Task: estimate the DFT-PBE result for WVMo$_2$O$_8$ (tungsten vanadium molybdenum oxide) in Pmmm.
Answer: energy of formation -1.99 eV/atom